Simulation summary

r²SCAN gives KPbVO4 [Pnma] a Bader partial charge averaged over K sites of 0.86 e, a Bader partial charge averaged over Pb sites of 1.47 e, a Bader partial charge averaged over V sites of 2.21 e and a Bader partial charge averaged over O sites of -1.14 e.
r²SCAN predicts that IrPdGe2 [Pmn2_1] has a Bader partial charge averaged over Ir sites of -0.68 e, a Bader partial charge averaged over Pd sites of -0.33 e and a Bader partial charge averaged over Ge sites of 0.51 e.
r²SCAN gives In8GaSn2 [Immm] a Bader partial charge averaged over In sites of 0.07 e, a Bader partial charge averaged over Ga sites of -0.12 e and a Bader partial charge averaged over Sn sites of -0.23 e.
r²SCAN predicts that ScZnAl [P63/mmc] has a Bader partial charge averaged over Sc sites of 1.42 e, a Bader partial charge averaged over Zn sites of -1.66 e and a Bader partial charge averaged over Al sites of 0.24 e.
r²SCAN gives CuAu5 [P-62m] a Bader partial charge averaged over Cu sites of 0.43 e and a Bader partial charge averaged over Au sites of -0.09 e.
r²SCAN+rVV10 gives C13H14N2O4S2 [P21] a Bader partial charge averaged over C sites of -0.05 e, a Bader partial charge averaged over H sites of 0.19 e, a Bader partial charge averaged over O sites of -1.40 e, a Bader partial charge averaged over N sites of -1.43 e and a Bader partial charge averaged over S sites of 3.19 e.
r²SCAN gives La2Y3Ge4 [P2_1/c] a Bader partial charge averaged over La sites of 1.42 e, a Bader partial charge averaged over Y sites of 1.59 e and a Bader partial charge averaged over Ge sites of -1.90 e.
r²SCAN gives NiPtSi2 [P2_1/m] a Bader partial charge averaged over Ni sites of -0.31 e, a Bader partial charge averaged over Pt sites of -1.35 e and a Bader partial charge averaged over Si sites of 0.83 e.
r²SCAN gives TaRhAu2 [I-4m2] a Bader partial charge averaged over Ta sites of 1.63 e, a Bader partial charge averaged over Rh sites of -0.38 e and a Bader partial charge averaged over Au sites of -0.62 e.
r²SCAN predicts that Ba8Pd2Pt [C2/m] has a Bader partial charge averaged over Ba sites of 0.71 e, a Bader partial charge averaged over Pd sites of -1.86 e and a Bader partial charge averaged over Pt sites of -1.98 e.
r²SCAN gives Sr3MgIn3 [C2/m] a Bader partial charge averaged over Sr sites of 1.32 e, a Bader partial charge averaged over Mg sites of 1.13 e and a Bader partial charge averaged over In sites of -1.69 e.
r²SCAN gives Y8RuGa2 [C2/m] a Bader partial charge averaged over Y sites of 1.08 e, a Bader partial charge averaged over Ru sites of -3.44 e and a Bader partial charge averaged over Ga sites of -2.51 e.